DFT results

- GaAlAs2 (space group P3m1), 33% unlike-species pairs, P3m1 ordering: DFT-PBEsol lattice constant a 4.010 Å, unit-cell edge length c 19.81 Å, mass per unit volume 4.452 g/cm^3, mean nearest-neighbour distance 2.460 Å